{"compound": "cubic rocksalt (B1) GaN with 8.33% ytterbium substitution on the cation sublattice", "system": "fully relaxed Ga44Yb4N48 supercell, one special quasi-random structure", "method": "HSE06 on r2SCAN+rVV10 geometries", "remark": "the same calculation in r2SCAN+rVV10 missed its lab check", "energy relative to the wurtzite phase [meV per formula unit]": 812.6}
{"compound": "rock salt AlN with Ca on 4.17% of the cation sites and Ti on 4.17% of the cation sites", "system": "stress-free, one quasi-random Al44Ca2Ti2N48 cell", "method": "GGA-PBEsol", "remark": "the same calculation in r2SCAN+rVV10 missed its lab check", "energy relative to the wurtzite phase [meV per formula unit]": 194.7}